Simulation summary

| crystal | system | theory | remark | result |
|---|---|---|---|---|
| CH$_3$CH$_2$I adsorbed on Ru(0001) precovered with 0.6 cymene per nm² | 1.59 nm² cell, cymene: p-cymene | rev-vdW-DF2 | - | sum of net atomic Bader charges over the adsorbate 0.08 e; adsorbate-induced work function change -0.44 eV; harmonic ν$_{max}$ of the adsorbate 3035 cm^-1 |
| Cu(hfac)(cod) adsorbed on Al-terminated θ-CuAl2(001) precovered with 1.6 hfac per nm² | 1.83 nm² cell, cod: 1,5-cyclooctadiene, hfac: hexafluoroacetylacetonate | rev-vdW-DF2 | the surface itself rearranges; the layer rearranges into a higher form than its reference, and a lower one may exist; an adsorbed state may be short-lived; it may split as it lands | sum of net atomic Bader charges over the adsorbate -2.35 e; adsorbate-induced work function change -0.50 eV; harmonic ν$_{max}$ of the adsorbate 3108 cm^-1 |
| Co(iPr-amd)2 adsorbed on Co/Si-terminated CoSi(100) precovered with 0.6 iPr-amd per nm² | 1.56 nm² cell, iPr-amd: N,N'-diisopropylacetamidinate | rev-vdW-DF2 | an adsorbed state may be short-lived | sum of net atomic Bader charges over the adsorbate -0.61 e; adsorbate-induced work function change -0.62 eV; harmonic ν$_{max}$ of the adsorbate 3127 cm^-1 |
| ZnEt2 adsorbed on bare tetragonal SrTiO3(001), TiO2-ended | coverage 0.83 per nm², intact | r²SCAN+rVV10 | the real surface's reconstruction is left out; at best metastable, as a reacted form is lower in r2SCAN+rVV10 | adsorbate charge state from Bader charge analysis (net charge, electron gain negative) 0.07 e; adsorption-induced vacuum level shift -0.19 eV |
| SiF$_4$ on unpassivated hexagonal La$_2$O$_3$(0001) | coverage 0.83 per nm², intact | r²SCAN+rVV10 | - | adsorbate charge state from Bader charge analysis (net charge, electron gain negative) -0.08 e; adsorption-induced vacuum level shift 0.98 eV |
| Al(Me-amd) adsorbed on Cu(111) | Me-amd: N,N'-dimethylacetamidinate | rev-vdW-DF2 | - | sum of net atomic Bader charges over the adsorbate 0.98 e; ΔΦ upon adsorption (1 adsorbate per 0.9 nm²) -1.79 eV; harmonic ν$_{max}$ of the adsorbate 3050 cm^-1 |
| OH adsorbed on Si-terminated NiSi2(111) precovered with 10.4 O per nm² | 1.15 nm² cell | rev-vdW-DF2 | the surface itself rearranges; the layer rearranges into a lower form than its reference; may include a further rebuilding of the surface | sum of net atomic Bader charges over the adsorbate -0.75 e; adsorbate-induced work function change 0.02 eV; harmonic ν$_{max}$ of the adsorbate 3482 cm^-1 |
| (CH$_3$)$_3$CNH$_2$ adsorbed on C$_6$H$_6$-precovered Mo(110) with 1.7 C$_6$H$_6$ per nm² | 1.75 nm² cell | rev-vdW-DF2 | - | sum of net atomic Bader charges over the adsorbate -0.04 e; adsorbate-induced work function change -0.38 eV; harmonic ν$_{max}$ of the adsorbate 3315 cm^-1 |
| MeOH adsorbate on a clean ZrN(100) surface | coverage 0.73 per nm², intact | r²SCAN+rVV10 | the program warned about an electronic state | adsorbate charge state from Bader charge analysis (net charge, electron gain negative) -0.05 e; work function shift upon adsorption -0.20 eV |
| atomic C adsorbed on Rh(211) precovered with 16.9 O per nm² | 1.07 nm² cell | rev-vdW-DF2 | the surface itself rearranges; the layer has a lower arrangement that the search missed; may include a further rebuilding of the surface; the layer is metastable | sum of net atomic Bader charges over the adsorbate -0.42 e; adsorbate-induced work function change 0.13 eV; harmonic ν$_{max}$ of the adsorbate 745 cm^-1 |
| pyridine adsorbed on fluorinated rutile GeO2(110), with 5.6 terminal F and 5.6 bridging F per nm² | coverage 0.93 per nm², intact | r²SCAN+rVV10 | the gap nearly closes, so it's sensitive to the cell and method | adsorbate charge state from Bader charge analysis (net charge, electron gain negative) 0.13 e; adsorption-induced vacuum level shift -0.50 eV |
| cyclo[C(CH$_3$)(SiI)CHCHCHCH] adsorbed on the mixed Sc/Si termination of ScSi(010), axes labelled c < a < b | - | rev-vdW-DF2 | some starts fell apart, so it may be short-lived | sum of net atomic Bader charges over the adsorbate -1.71 e; ΔΦ upon adsorption (1 adsorbate per 1.16 nm²) 0.72 eV; harmonic ν$_{max}$ of the adsorbate 3091 cm^-1 |
| NiCl adsorbed on the Si-precovered (2.6 nm⁻²), Ni/Si-terminated (111) surface of NiSi | 1.16 nm² cell | rev-vdW-DF2 | - | sum of net atomic Bader charges over the adsorbate -0.97 e; adsorbate-induced work function change 0.09 eV; harmonic ν$_{max}$ of the adsorbate 283 cm^-1 |
| Ru(PF$_3$)$_4$(ads) on RuAl(110) with Al/Ru termination | - | rev-vdW-DF2 | some starts fell apart, so it may be short-lived | sum of net atomic Bader charges over the adsorbate -0.93 e; ΔΦ upon adsorption (1 adsorbate per 1.77 nm²) 0.56 eV; harmonic ν$_{max}$ of the adsorbate 872 cm^-1 |
| Ni(iPr-amd)2 adsorbed on Al/Ni-terminated NiAl(110) precovered with 1.8 CH3CH(CH2)CH3 per nm² | 1.64 nm² cell, iPr-amd: N,N'-diisopropylacetamidinate | rev-vdW-DF2 | - | sum of net atomic Bader charges over the adsorbate -0.81 e; adsorbate-induced work function change -0.81 eV; harmonic ν$_{max}$ of the adsorbate 3059 cm^-1 |
| AlEt3 adsorbed on amorphous HfO2 with 6.7 F per nm² | coverage 0.84 per nm², intact | r²SCAN+rVV10 | one small patch, and a learned potential made the glass; the surface is metastable, as it has a lower form | adsorbate charge state from Bader charge analysis (net charge, electron gain negative) 0.14 e; adsorption-induced vacuum level shift -0.07 eV |
| MoI$_4$ on the Si-precovered (16.9 atoms nm⁻²), Si-terminated tetragonal MoSi$_2$(112) surface | 1.24 nm² cell | rev-vdW-DF2 | the surface itself rearranges; the layer rearranges into a lower form than its reference; the layer has a lower arrangement that the search missed | sum of net atomic Bader charges over the adsorbate -0.74 e; adsorbate-induced work function change 0.43 eV; harmonic ν$_{max}$ of the adsorbate 208 cm^-1 |
| H adatom on mixed-terminated (Ru/Si) CsCl-type RuSi(110) in the presence of 13.4 adsorbed O per nm² | 0.97 nm² cell | rev-vdW-DF2 | the surface itself rearranges; the layer rearranges into a lower form than its reference; an adsorbed state may be short-lived; the layer has a lower arrangement that the search missed; may include a further rebuilding of the surface | sum of net atomic Bader charges over the adsorbate -0.17 e; adsorbate-induced work function change -0.07 eV; harmonic ν$_{max}$ of the adsorbate 1463 cm^-1 |
| dicobalt hexacarbonyl tert-butylacetylene adsorbed on a free monolayer of WS2 | coverage 0.72 per nm², intact | r²SCAN+rVV10 | - | adsorbate charge state from Bader charge analysis (net charge, electron gain negative) -0.03 e; adsorption-induced vacuum level shift 0.20 eV |
| Pt(MeCp)Me3 adsorbed on bare Ti(0001) | coverage 0.84 per nm², intact | r²SCAN+rVV10 | partly dissociated, with a bond stretched by over 18%; the slab's magnetism is unchecked; the slab's magnetism is probably much exaggerated; at best metastable, as a reacted form is lower in r2SCAN+rVV10; some Bader basins are ill defined | adsorbate charge state from Bader charge analysis (net charge, electron gain negative) -2.71 e |
| IrCl(CO)$_3$ adsorbed on the Ir(111) surface precovered with 11.6 × 10^14 Al atoms/cm² | 1.03 nm² cell | rev-vdW-DF2 | the surface itself rearranges; an adsorbed state may be short-lived; it may split as it lands; the search may have missed a lower arrangement of the layer | sum of net atomic Bader charges over the adsorbate -1.28 e; adsorbate-induced work function change 0.22 eV; harmonic ν$_{max}$ of the adsorbate 2012 cm^-1 |
| Zr(cyclo[CCHCHCHCH]) adsorbed on Al-terminated D023-ZrAl3(110) | - | rev-vdW-DF2 | - | sum of net atomic Bader charges over the adsorbate -0.08 e; ΔΦ upon adsorption (1 adsorbate per 1.47 nm²) -0.16 eV; harmonic ν$_{max}$ of the adsorbate 3132 cm^-1 |
| CoH(PF$_3$)$_2$(ads) on CoSi$_2$(110) with Co/Si termination | - | rev-vdW-DF2 | - | sum of net atomic Bader charges over the adsorbate -0.45 e; ΔΦ upon adsorption (1 adsorbate per 1.21 nm²) 0.34 eV; harmonic ν$_{max}$ of the adsorbate 1498 cm^-1 |
| Si2Cl6 adsorbed on Si-terminated PtSi(011) (axes b < a < c) precovered with 15.8 Si per nm² | 1.58 nm² cell | rev-vdW-DF2 | the search may have missed a lower arrangement of the layer | sum of net atomic Bader charges over the adsorbate -0.09 e; adsorbate-induced work function change -0.04 eV; harmonic ν$_{max}$ of the adsorbate 578 cm^-1 |